Simulation summary

According to MACE-MPA-0 (machine-learned potential), Cu₄PdSb [F4̄3m] has a polycrystalline longitudinal sound velocity of 4.037 km/s, a polycrystalline shear wave velocity of 1.858 km/s and an elastic Debye temperature θD of 257.1 K.

At the MACE-MPA-0 (machine-learned potential) level, AuNb₆Ta [Pm3̄] shows a polycrystalline longitudinal sound velocity of 4.810 km/s, a polycrystalline shear wave velocity of 2.353 km/s and an elastic Debye temperature θD of 298.9 K.

According to GGA-PBEsol, Sc9Ni2Pd [Immm] has a polycrystalline longitudinal sound velocity of 5.373 km/s, a polycrystalline shear wave velocity of 3.065 km/s and an elastic Debye temperature θD of 376.0 K.

According to r²SCAN, Zn₄Au₄Y₂CaSr [C2/m] has a polycrystalline longitudinal sound velocity of 3.422 km/s, a polycrystalline shear wave velocity of 1.679 km/s and an elastic Debye temperature θD of 199.7 K.

According to GGA-PBEsol, RuWV₃Ta [Imm2] has a polycrystalline longitudinal sound velocity of 5.565 km/s, a polycrystalline shear wave velocity of 2.817 km/s and an elastic Debye temperature θD of 388.2 K.

According to SevenNet-0 (machine-learned potential), W₂MoTa [Fm3̄m] has a polycrystalline longitudinal sound velocity of 4.387 km/s, a polycrystalline shear wave velocity of 1.420 km/s and an elastic Debye temperature θD of 188.8 K.

According to GGA-PBEsol, K₄CsClI₄ [Immm] has a polycrystalline longitudinal sound velocity of 2.488 km/s, a polycrystalline shear wave velocity of 1.370 km/s and an elastic Debye temperature θD of 130.2 K.

At the GGA-PBEsol level, Pd₃Pt₆Sc₂Y [C2/m] shows a polycrystalline longitudinal sound velocity of 4.590 km/s, a polycrystalline shear wave velocity of 2.389 km/s and an elastic Debye temperature θD of 316.8 K.